compound	case	functional	remark	QCC C_Q for In-115 [MHz]	asymmetry parameter η of the electric field gradient tensor
low-density non-crystalline InGaZnO4 (mass density 4.75 g/cm³)	In atom (bonded to 6 O at 2.07 to 2.57 Å), quenched structure 7, no defects	r2SCAN meta-GGA	such values missed their lab check, which had only other elements; a learned potential made the glass	237	0.71